Calculated properties

When the reaction Cl* + Hf(MeCp)2Me(OMe) → OMe* + Hf(MeCp)2MeCl (Hf(MeCp)2Me(OMe) = methoxo(methyl)bis(methylcyclopentadienyl)hafnium) on Cl-terminated α-cristobalite SiO2(101) (4.9 Cl/nm²) (1.63 nm² of surface per supercell) is calculated with ωB97M-V//r2SCAN+rVV10 (remark: not checked against measurements), the reaction energy (from the separated reactants to the adsorbed products) is -1.30 eV, the reaction energy (from the separated reactants to the separated products) is -0.80 eV and the desorption energy of the gaseous product is 0.50 eV.

We ran rev-vdW-DF2//r2SCAN+rVV10 on the reaction Hf(OiPr)4 → C12H27HfO4* + H* (by C-H scission; Hf(OiPr)4 = tetraisopropoxohafnium) on clean Co(0001) (1.47 nm² of surface per supercell) (remark: not checked against measurements) and found that its reaction energy (from the separated reactants to the adsorbed products) is -1.56 eV.

When the reaction SiC2H5Cl2* → SiCH3Cl* + CH2* + Cl* at a full inhibitor layer of dichlorodimethylsilane (bound by SiMe2Cl2 → SiC2H5Cl2* + ½ H2; 2.5 per nm²) on clean Ru(0001) (1.57 nm² of surface per supercell) is calculated with rev-vdW-DF2//r2SCAN+rVV10 (remark: r2SCAN+rVV10 missed its lab check on layers' densities and losses; other bonds change too; some of the layer's molecules broke further as it was packed; the products may lie far above their lowest places), the reaction energy (to the adsorbed products) is -1.26 eV.

When the reaction MoH(C5H5)2* + H2 → MoH2(C5H5)* + CpH on a-HfO2 (6.7 OH/nm²) bearing O-MoH(C5H5)2* formed by O-H* + Cp2MoH2 → O-MoH(C5H5)2* + H2 (1.19 nm² of surface per supercell) is calculated with ωB97M-V//r2SCAN+rVV10 (remark: not checked against measurements; one patch of a glass that a learned potential made; the reference surface relaxed to a lower form), the reaction energy (from the separated reactants to the adsorbed products) is 0.62 eV, the reaction energy (from the separated reactants to the separated products) is 1.53 eV, the reaction energy (from the separated reactants to the separated products, with the surface annealed) is 0.90 eV and the desorption energy of the gaseous product is 0.91 eV.

When the reaction Si-H* + Hf(MeCp)2Me(OMe) → Si-Hf(MeCp)2(OMe)* + CH4 (Hf(MeCp)2Me(OMe) = methoxo(methyl)bis(methylcyclopentadienyl)hafnium) on (110) face of silicon in which every outermost atom carries one hydrogen atom (1.25 nm² of surface per supercell) is calculated with optB88-vdW//r2SCAN+rVV10 (remark: not checked against measurements), the reaction energy (from the separated reactants to the adsorbed products) is -0.85 eV, the reaction energy (from the separated reactants to the separated products) is -0.61 eV, the reaction energy (from the separated reactants to the separated products, with the surface annealed) is -0.82 eV and the desorption energy of the gaseous product is 0.24 eV.

We ran rev-vdW-DF2//r2SCAN+rVV10 on the reaction [C6H6N]* + HfCp(OMe)3 → OMe* + [C6H6N]Hf(C5H5)(OMe)2 (HfCp(OMe)3 = (cyclopentadienyl)trimethoxohafnium) at a full inhibitor layer of aniline (bound by aniline → C6H6N* + ½ H2; 5.4 per nm²) on clean Cu(111) (1.48 nm² of surface per supercell) (remark: not checked against measurements; a surface atom is drawn up, over an unknown barrier) and found that its reaction energy (from the separated reactants to the separated products) is 1.75 eV.

When the reaction Ru(chd)(CO)3 → Ru(chd)(CO)2* + CO (Ru(chd)(CO)3 = tricarbonyl(1,3-cyclohexadiene)ruthenium) on amorphous WO3 surface bearing 4.1 OH groups per square nanometer, a model of the native oxide on W metal (1.46 nm² of surface per supercell) is calculated with HSE06-D3(BJ)//r2SCAN+rVV10 (remark: not checked against measurements; one patch of a glass that a learned potential made), the reaction energy (from the separated reactants to the adsorbed products) is 0.35 eV, the reaction energy (from the separated reactants to the separated products) is 0.63 eV and the desorption energy of the gaseous product is 0.28 eV.

When the reaction [C6H6N]* + HfCl4 → Cl* + [C6H6N]HfCl3 at a full inhibitor layer of aniline (bound by aniline → C6H6N* + H*; 2.7 per nm²), less one molecule per cell, on bare a-Al2O3 (1.11 nm² of surface per supercell) is calculated with HSE06-D3(BJ)//r2SCAN+rVV10 (remark: not checked against measurements; one patch of a glass that a learned potential made), the reaction energy (from the separated reactants to the separated products) is 0.36 eV.